CdI2-type NiO$_2$, [1-100], [0001] shear strain component = +1.2% by DSH -> computed minimum direct band gap 3.465 eV
trigonal HfMoO$_6$W [P312, no. 149] by PET-OMat-S (machine-learned potential) -> single-crystal elastic constant C44 123.4 GPa, ν (Hill average) 0.315, polycrystalline P-wave velocity 6.190 km/s, transverse sound velocity v$_t$ of the polycrystalline aggregate 3.215 km/s, Θ$_D$ (elastic) 466.2 K